Computed values

Compound  Symmetry  Case  Theory  Remark  Result
reidite (zirconium silicate)  -  point defect Ir_Si, 25% Ir-doped  TPSS  -  total spin moment per cell 1 μB; maximum site-projected spin moment 0.620 μB
Sn2ZrF8  C2/m, monoclinic  point defect Bi_Sn, 1/6 substitution  rVV10  -  energy of substitution 1.9 eV
Na10CuAgAs4  P2/m, monoclinic  -  DFT-PBEsol  -  E_form -0.3 eV per atom
LiAlH4 (lithium aluminum hydride)  I4_1/a, tetragonal  (001) slab, 13.0 Å thick  PBEsol+D3(BJ)  -  EA 2.4 eV
YAg7Al5  C2, monoclinic  neutral point defect Al_Ag (next to 5 Ag, 5 Al and 2 Y), 26 atoms/cell  DFT-r2SCAN  -  average outward movement of the atoms coordinating the defect site -0.022 Å; largest atomic shift in the host crystal 0.113 Å
CsRb4F5  C2/m  -  r2SCAN+D3(BJ)-ATM  -  calculated band gap 6.3 eV
Pt2Ni2Cu5Al  C2, monoclinic  -  r2SCAN+rVV10  doubtful: it includes the strain energy of another functional's geometry  E_form -0.2 eV per atom
TaPd2Cu  P4/mmm, tetragonal  (110) slab, 6.0 Å thick  DFT-PBEsol  -  work function Φ 4.7 eV